DFT results

formula & system & functional & remark & harmonic wavenumber of the band's lowest mode [cm-1] & harmonic wavenumber of the band's highest mode [cm-1] \\
\hline
(2×1)-reconstructed Si(100) surface with each dimer capped by one OH and one H and all OH on the same side of the row & band of the wag of CH2 bonded to C and N (mixed with the umbrella of CH3 bonded to C; 3 modes per cell) at the reacting site after the step O-H* + Hf(NEtMe)4 → O-Hf(NEtMe)3* + HNEtMe, slab model with a cell area of 1.2 nm² & r2SCAN+rVV10 & the product may have lower forms & 1367 & 1374 \\
amorphous SiO2 with 4.1 OH per nm² & band of the antisymmetric C-H stretch of CH3 bonded to Si (4 modes per cell) at the reacting site before the step O-H* + O-SiMe2(NMe2)* → (O)2SiMe2* + HNMe2 (earlier: SiMe2(NMe2)2 binds at O-H and loses NMe2 as HNMe2), 1.5 nm² cell & r2SCAN+rVV10 & such values missed their lab check in r2SCAN+rVV10; one small patch, and a learned potential made the glass & 3090 & 3103 \\
(0001) surface of β-Si$_3$N$_4$ bearing 6.0 NH$_2$ and 6.0 NH per square nanometer & band of the symmetric C-H stretch of CH3 bonded to C (mixed with the antisymmetric C-H stretch of CH3 bonded to O; 2 modes per cell) at the reacting site after the step N-H* + Hf(MeCp)2Me(OMe) → N-Hf(MeCp)2(OMe)* + CH4, slab model with a cell area of 1.5 nm² & r2SCAN+rVV10 & such values missed their lab check in r2SCAN+rVV10; the product may have lower forms & 3008 & 3015 \\